KBr2 (C2/m), (010) surface, 9.8 Å film
functional: TASK
ionization energy: 6.55 eV

SnGeSi4C4 (Cm)
functional: PET-MAD-S 1.6 (machine-learned potential)
bulk modulus: 164 GPa

Pt<sub>2</sub>Co (I4/mmm, no. 139), (1 1 0)-oriented surface, 7.6 Å thick
functional: PET-OMat-S (machine-learned potential)
surface energy: 2.16 J/m2

PdCo (Pmma, no. 51)
functional: LDA
remark: doubtful: it includes the strain energy of another functional's geometry
energy of mixing from Co and Pd in the P63/mmc structure: 77.81 meV/atom

VTi<sub>3</sub>O<sub>8</sub> (Immm, no. 71), (0 1 0)-oriented surface, 9.7 Å thick
functional: HSE06
electron affinity: 5.78 eV

Sc3AuO (I4/mcm), neutral O vacancy, 30-atom cell, from the pure elements
functional: HSE06
remark: doubtful: it includes the strain energy of another functional's geometry
formation energy: 6.71 eV

YCu4AlGa (I-4m2)
functional: SevenNet-l3i5 (machine-learned potential)
volume: 15.0 Å³/atom

BaNiGa3 (I4mm), (100) surface, 6.6 Å film
functional: PBEsol
work function: 3.34 eV

AgHfSc (Pnma, no. 62), (0 1 0)-oriented surface, 9.5 Å thick
functional: PET-OMAD-S (machine-learned potential)
surface energy: 1.70 J/m2

Al<sub>2</sub>GaCu<sub>3</sub>Se<sub>6</sub> (C2, no. 5), tin replacing aluminum (Sn<sub>Al</sub>) (site 1 of 3), site fraction 1/8
functional: r2SCAN
remark: doubtful
net spin moment of the cell: 0.333 μB
largest spin moment on one atom: 0.052 μB

Al<sub>6</sub>Cu<sub>3</sub>Ir, (11-20) surface slab, with a thickness of about 8 Å
functional: WC
work function: 4.67 eV

In<sub>2</sub>Pt<sub>4</sub>YCa (P-6m2, no. 187), (11-20)-oriented surface, 11.3 Å thick
functional: HSE06
work function: 3.87 eV

W<sub>5</sub>V<sub>4</sub> (C2/m, no. 12), (0 0 1)-oriented surface, 19.5 Å thick
functional: HSE06
remark: doubtful: it includes the strain energy of another functional's geometry
surface energy: 3.85 J/m2

BaCa2Mg2Sn2 (R-3m), Pb substituting for Mg, 1 in 8
functional: r2SCAN+rVV10+SOC
density of states within about 0.4 eV of the Fermi level: 0.258 states/eV per atom

IrRuBaAs<sub>2</sub>, (100) surface slab, thickness ≈ 8 Å, Rh substituted for the outermost Ru
functional: HSE06
density of states within about 0.2 eV of the Fermi level: 0.419 states/eV per atom

CoSn8 (P-62m)
functional: r2SCAN+rVV10
remark: doubtful: it includes the strain energy of another functional's geometry
formation energy: 0.13 eV/atom

NiAsS (Pca2<sub>1</sub>, no. 29)
functional: HSE06
remark: doubtful: it includes the strain energy of another functional's geometry
formation energy: -0.35 eV/atom

In<sub>3</sub>Co<sub>2</sub> (P-3m1, no. 164), iron replacing cobalt (Fe<sub>Co</sub>), site fraction 1/12
functional: r2SCAN
remark: doubtful: the cells may differ in a second way, such as a distortion that only some of them made, so their differences needn't come from the stated change
density of states within about 0.4 eV of the Fermi level: 0.542 states/eV per atom
spin polarisation near the Fermi level: -47.15 %
net spin moment of the cell: 14.72 μB
largest spin moment on one atom: 2.820 μB

Ca4Al6O13 (I-43m), Ni substituting for Al, 1 in 12
functional: LDA
calculated gap between filled and empty levels: 0.871 eV

Cr<sub>2</sub>Tl<sub>4</sub>F<sub>2</sub>I<sub>3</sub>Cl<sub>3</sub> (C2, no. 5)
functional: PBEsol+DMFT
largest lasting moment of a d shell in the paramagnet: 3.946 μB
largest instantaneous moment of a d shell: 3.987 μB

MnBr<sub>2</sub> (P6<sub>3</sub>mc, no. 186)
functional: r2SCAN+rVV10
net magnetic moment: 1.67 μB/atom

Cu<sub>3</sub>Pd<sub>13</sub> (Amm2, no. 38), neutral palladium on the copper site (Pd<sub>Cu</sub>) (next to 2 Cu and 10 Pd), palladium-rich, 32 atoms/cell
functional: HSE06
remark: doubtful: it includes the strain energy of another functional's geometry
formation energy: -0.03 eV

2H-CuYO<sub>2</sub>, titanium replacing yttrium (Ti<sub>Y</sub>), site fraction 1/8
functional: PBEsol+U
net spin moment of the cell: 1 μB
largest spin moment on one atom: 0.935 μB

AlNiRuNb (F-43m, no. 216)
functional: PBEsol
bulk modulus: 217 GPa